First-principles data

1. ordered Ta0.75Nb0.25P (No. 25): GAM density of electronic states g(E) within roughly 0.4 eV on either side of the Fermi level 0.179 states/eV per atom